DFT results

ωB97X-D3(BJ) gives gaseous ZrCl4(py) (name: tetrachloro(pyridine)zirconium) a center-to-ligand d_min(Zr–Cl) of 2.341 angstrom, a longest Zr–Cl distance from the central atom to a ligand of 2.353 angstrom, a d(Zr–N) of 2.439 angstrom, a minimum bond angle θ(Cl–Zr–Cl) of 96 degrees, a maximum Cl–Zr–Cl valence angle of 119 degrees and a smallest Cl–Zr–N valence angle of 82 degrees.
ωB97X-D3(BJ) predicts that gaseous ZrCl3(Me-amd)⁻ (doublet, anion of: trichloro(N,N'-dimethylacetamidinato)zirconium) has a center-to-ligand d_min(Zr–Cl) of 2.435 angstrom, a longest Zr–Cl distance from the central atom to a ligand of 2.494 angstrom, a zirconium–nitrogen distance (centre to ligand) of 2.230 angstrom, a minimum bond angle θ(Cl–Zr–Cl) of 100 degrees, a maximum Cl–Zr–Cl valence angle of 106 degrees and a smallest Cl–Zr–N valence angle of 86 degrees.
PBE0-D3(BJ) gives gaseous ZrCl3(NSi2H6) (NSi2H6: disilylamido) a shortest Zr-Cl distance, centre to ligand of 2.331 angstrom, a longest Zr–Cl coordination distance at the Zr center of 2.343 angstrom, a d(Zr-N), centre to ligand of 2.004 angstrom, a q_IAO of the central Zr of 1.31 e and a Q_Bader of the central Zr of 2.39 e.
ωB97X-D3(BJ) gives gaseous ZrCl4(C2H4) (name: tetrachloro(ethylene)zirconium) a center-to-ligand d_min(Zr–Cl) of 2.314 angstrom, a longest Zr–Cl distance from the central atom to a ligand of 2.334 angstrom, a zirconium–carbon distance (centre to ligand) of 3.032 angstrom, a smallest C2H4-Zr-Cl angle of 77 degrees, a largest C2H4-Zr-Cl angle of 176 degrees and a minimum bond angle θ(Cl–Zr–Cl) of 99 degrees.
ωB97X-D3(BJ) gives gaseous ZrCl4(PMe3)⁺ (doublet, cation of: tetrachloro(trimethylphosphine)zirconium) a center-to-ligand d_min(Zr–Cl) of 2.283 angstrom, a longest Zr–Cl distance from the central atom to a ligand of 2.326 angstrom, a d(Zr–P) of 3.355 angstrom, a minimum bond angle θ(Cl–Zr–Cl) of 107 degrees, a maximum Cl–Zr–Cl valence angle of 112 degrees and a smallest Cl–Zr–P valence angle of 68 degrees.
ωB97X-D3(BJ) gives gaseous ZrCl4(NHMe2) (name: tetrachloro(dimethylamine)zirconium) a center-to-ligand d_min(Zr–Cl) of 2.342 angstrom, a longest Zr–Cl distance from the central atom to a ligand of 2.356 angstrom, a d(Zr–N) of 2.428 angstrom, a minimum bond angle θ(Cl–Zr–Cl) of 97 degrees, a maximum Cl–Zr–Cl valence angle of 121 degrees and a smallest Cl–Zr–N valence angle of 82 degrees.
ωB97X-D3(BJ) predicts that gaseous ZrCl3(dmp)⁺ (doublet, cation of: trichloro(3-dimethylaminopropyl)zirconium) has a center-to-ligand d_min(Zr–Cl) of 2.296 angstrom, a longest Zr–Cl distance from the central atom to a ligand of 2.304 angstrom, a zirconium–carbon distance (centre to ligand) of 2.773 angstrom, a d(Zr–N) of 2.270 angstrom, a smallest C–Zr–Cl valence angle of 77 degrees and a θ_max(C–Zr–Cl) of 163 degrees.
ωB97X-D3(BJ) gives gaseous ZrCl4(SMe2)⁻ (doublet, anion of: tetrachloro(dimethyl sulfide)zirconium) a center-to-ligand d_min(Zr–Cl) of 2.451 angstrom, a longest Zr–Cl distance from the central atom to a ligand of 2.467 angstrom, a d(Zr–S) of 2.769 angstrom, a minimum bond angle θ(Cl–Zr–Cl) of 97 degrees, a maximum Cl–Zr–Cl valence angle of 136 degrees and a smallest Cl–Zr–S valence angle of 80 degrees.
ωB97X-D3(BJ) predicts that gaseous ZrCl2(OMe)2⁻ (doublet, anion of: dichlorodimethoxozirconium) has a center-to-ligand d_min(Zr–Cl) of 2.469 angstrom, a longest Zr–Cl distance from the central atom to a ligand of 2.493 angstrom, a zirconium–oxygen distance (centre to ligand) of 1.978 angstrom, an angle Cl-Zr-Cl of 148 degrees, a smallest Cl–Zr–O valence angle of 89 degrees and a θ_max(Cl–Zr–O) of 99 degrees.
PBE0-D3(BJ) predicts that gaseous ZrCl3(dmp) (dmp: 3-dimethylaminopropyl) has a shortest Zr-Cl distance, centre to ligand of 2.360 angstrom, a longest Zr–Cl coordination distance at the Zr center of 2.379 angstrom, a d(Zr-C), centre to ligand of 2.228 angstrom, a d(Zr-N), centre to ligand of 2.436 angstrom, a q_IAO of the central Zr of 1.31 e and a Q_Bader of the central Zr of 2.34 e.